Simulation summary

compound & space group & case & theory & lowest zone-center optical phonon frequency (negative if imaginary) [cm^-1] \\
\hline
BeCdSeTe & Pmm2 & (100)-plane biaxial strain: +1.5% & r2SCAN & 67.46 \\